Calculations on Mg3PdO2(BO3)2 in C2/m, No. 12 (T/K = 300) with DFT (r2SCAN) yield a median group velocity vg of the heat carriers in the most thermally resistive direction of 3.2 km s⁻¹ and a median lifetime of heat-carrying phonons along the direction of lowest thermal conductivity of 21 ps.